Simulation summary

Within ωB97M(2)//PBE0-D3(BJ), the gas-phase reaction Al(NMe2)(OH)2 → Al(OH)2 + NMe2 (remark: not checked against measurements) is found to have an enthalpy of bond dissociation at 298 K of 387.9 kJ/mol.
Within r2SCAN-D4//PBE0-D3(BJ), the gas-phase reaction Ir(iPr-amd)(C2H4)2 → Ir(iPr-amd)(C2H4) + C2H4 (iPr-amd: N,N'-diisopropylacetamidinato) (remark: not checked against measurements) is found to have an enthalpy of bond dissociation at 298 K of 208.6 kJ/mol.
Within ωB97M-V//PBE0-D3(BJ), the gas-phase reaction Si(NMe2)3(OPh) → Si(NMe2)3 + OPh (remark: not checked against measurements) is found to have an enthalpy of bond dissociation at 298 K of 451.1 kJ/mol, a ΔrG (298 K, 1 bar) of 389 kJ/mol, a ΔrG (500 K, 1 bar) of 344 kJ/mol and a ΔrG (700 K, 1 bar) of 300 kJ/mol.
Within ωB97M-V//PBE0-D3(BJ), the gas-phase reaction BCl → B + Cl (remark: not checked against measurements) is found to have an enthalpy of bond dissociation at 298 K of 520.0 kJ/mol, a ΔrG (298 K, 1 bar) of 489 kJ/mol, a ΔrG (500 K, 1 bar) of 467 kJ/mol and a ΔrG (700 K, 1 bar) of 444 kJ/mol.
Within r2SCAN-D4//PBE0-D3(BJ), the gas-phase reaction MnCp(C2Me2)(CO)2 → MnCp(C2Me2)(CO) + CO (C2Me2: 2-butyne) (remark: this method missed its lab check; a ground state's spin is unsure) is found to have an enthalpy of bond dissociation at 298 K of 158.6 kJ/mol.
the gas-phase reaction Ru(acac)2(cod) → Ru(acac)2 + cod (acac: acetylacetonato, cod: 1,5-cyclooctadiene) was studied in ωB97M(2)//PBE0-D3(BJ) (remark: not checked against measurements; far from the other functionals), where its enthalpy of bond dissociation at 298 K equals 273.3 kJ/mol.
the gas-phase reaction Mn(MeCp)2 → Mn(MeCp) + MeCp was studied in ωB97M(2)//PBE0-D3(BJ) (remark: not checked against measurements; far from the other functionals; a ground state's spin is unsure), where its enthalpy of bond dissociation at 298 K equals 400.9 kJ/mol.
the gas-phase reaction Ru(C6H6)(cod) → Ru(cod) + C6H6 (cod: 1,5-cyclooctadiene) was studied in PBE0-D3(BJ) (remark: not checked against measurements), where its enthalpy of bond dissociation at 298 K equals 236.7 kJ/mol and its reaction entropy change at 298 K, 1 bar equals 180 J/(mol K).
Within r2SCAN-D4//PBE0-D3(BJ), the gas-phase reaction Ru(CO)4(NH3) → Ru(CO)3(NH3) + CO (remark: this method missed its lab check) is found to have an enthalpy of bond dissociation at 298 K of 131.3 kJ/mol.
Within PBE0-D3(BJ), the gas-phase reaction BH2(iPr) → BH2 + iPr (remark: not checked against measurements) is found to have an enthalpy of bond dissociation at 298 K of 398.8 kJ/mol and a reaction entropy change at 298 K, 1 bar of 173 J/(mol K).
Within r2SCAN-D4//PBE0-D3(BJ), the gas-phase reaction TiCp2I2 → TiCp2I + I is found to have an enthalpy of bond dissociation at 298 K of 183.5 kJ/mol.
Within PBE0-D3(BJ), the gas-phase reaction HfCp2(OH)2 → HfCp2(OH) + OH (remark: not checked against measurements) is found to have an enthalpy of bond dissociation at 298 K of 451.1 kJ/mol and a reaction entropy change at 298 K, 1 bar of 174 J/(mol K).
the gas-phase reaction YCp3(NH2Me) → YCp3 + MeNH2 was studied in ωB97M-V//PBE0-D3(BJ) (remark: not checked against measurements), where its enthalpy of bond dissociation at 298 K equals 84.9 kJ/mol, its ΔrG (298 K, 1 bar) equals 39 kJ/mol, its ΔrG (500 K, 1 bar) equals 8 kJ/mol and its ΔrG (700 K, 1 bar) equals -22 kJ/mol.
Within PBE0-D3(BJ), the gas-phase reaction WF4(OH)2 → WF3(OH)2 + F is found to have an enthalpy of bond dissociation at 298 K of 446.0 kJ/mol and a reaction entropy change at 298 K, 1 bar of 138 J/(mol K).
the gas-phase reaction InH2(CF3) → InH2 + CF3 was studied in CCSD(T)//PBE0-D3(BJ) (remark: not checked against measurements), where its enthalpy of bond dissociation at 298 K equals 266.6 kJ/mol.
Within PBE0-D3(BJ), the gas-phase reaction MoCl4 → MoCl3 + Cl is found to have an enthalpy of bond dissociation at 298 K of 333.4 kJ/mol and a reaction entropy change at 298 K, 1 bar of 137 J/(mol K).
Within PBE0-D3(BJ), the gas-phase reaction GeMe3Cl → GeMe3 + Cl is found to have an enthalpy of bond dissociation at 298 K of 433.1 kJ/mol and a reaction entropy change at 298 K, 1 bar of 138 J/(mol K).
the gas-phase reaction Ga(NMe2)2(OiPr) → Ga(NMe2)(OiPr) + NMe2 was studied in PBE0-D3(BJ) (remark: not checked against measurements), where its enthalpy of bond dissociation at 298 K equals 284.8 kJ/mol and its reaction entropy change at 298 K, 1 bar equals 189 J/(mol K).
Within r2SCAN-D4//PBE0-D3(BJ), the gas-phase reaction MoO2Cl2(NCMe) → MoO2Cl2 + MeCN (NCMe: acetonitrile) (remark: this method missed its lab check) is found to have an enthalpy of bond dissociation at 298 K of 32.5 kJ/mol.
Within ωB97M(2)//PBE0-D3(BJ), the gas-phase reaction B(iPr)3 → B(iPr)2 + iPr (remark: not checked against measurements) is found to have an enthalpy of bond dissociation at 298 K of 406.9 kJ/mol.
the gas-phase reaction AlH3(OMe2) → AlH3 + Me2O was studied in ωB97M(2)//PBE0-D3(BJ) (remark: this method missed its lab check), where its enthalpy of bond dissociation at 298 K equals 97.1 kJ/mol.
the gas-phase reaction SnCl2(NH2Me) → SnCl2 + MeNH2 was studied in ωB97M-V//PBE0-D3(BJ) (remark: not checked against measurements), where its enthalpy of bond dissociation at 298 K equals 104.6 kJ/mol, its ΔrG (298 K, 1 bar) equals 60 kJ/mol, its ΔrG (500 K, 1 bar) equals 28 kJ/mol and its ΔrG (700 K, 1 bar) equals -3 kJ/mol.
the gas-phase reaction ReCp(CO)2(N2) → ReCp(CO)(N2) + CO was studied in ωB97M(2)//PBE0-D3(BJ) (remark: not checked against measurements; a ground state's spin is unsure), where its enthalpy of bond dissociation at 298 K equals 283.7 kJ/mol.
Within ωB97M-V//PBE0-D3(BJ), the gas-phase reaction YCp2(hmds) → YCp2 + hmds (hmds: bis(trimethylsilyl)amido) (remark: not checked against measurements) is found to have an enthalpy of bond dissociation at 298 K of 480.7 kJ/mol, a ΔrG (298 K, 1 bar) of 413 kJ/mol, a ΔrG (500 K, 1 bar) of 364 kJ/mol and a ΔrG (700 K, 1 bar) of 317 kJ/mol.